[r2SCAN] AuYBaTe3 [P21/m]: energy of formation = -1.45 eV/atom
[PET-OMAD-S (machine-learned potential)] RhZrLiGe [F-43m]: longitudinal speed of sound in a polycrystal = 5.296 km/s, transverse speed of sound in a polycrystal = 2.700 km/s, elastic Debye temperature = 366.5 K
[r2SCAN] ordered Cs0.5K0.5GeF3 [Pm]: density = 3.531 g/cm³, mean distance to the nearest neighbour = 2.046 Å, lattice constant a = 5.035 Å, lattice constant b = 5.791 Å, lattice constant c = 7.364 Å, β of the conventional cell = 109.1 °
[MS0] CuSrBaO2Se [I4/mmm], +1.5% (001) biaxial strain: density of states within about 0.4 eV of the Fermi level = 0.318 states/eV per atom
[HSE03+SOC] Sc2SiTe [R-3m], -1% biaxial strain in the (10-10) plane: volume = 22.7 Å³/atom
[vdW-DF3-opt2] InAg2Sr [F-43m] (remark: without LO-TO splitting): top optical phonon = 154 cm-1
[WC] Rb2TaSI5 [I4mm] (remark: doubtful: it includes the strain energy of another functional's geometry): energy of formation = -1.12 eV/atom
[PET-MAD-S 1.6 (machine-learned potential)] Cu4NbMg [F-43m]: bulk modulus = 139 GPa
[r2SCAN] TaSi2CGe2 [Imm2]: energy of formation = 0.27 eV/atom
[G0W0+BSE] NbAlMgSrO6 [F-43m]: reflectance at 589 nm = 12.92 %, refractive index at 589 nm = 2.122
[r2SCAN] PdO2F [C2221]: lattice constant b = 6.443 Å, lattice constant c = 5.064 Å, density = 5.685 g/cm³, mean distance to the nearest neighbour = 1.672 Å
[r2SCAN-L] ZnBeS2 [R3m]: calculated band gap = 3.17 eV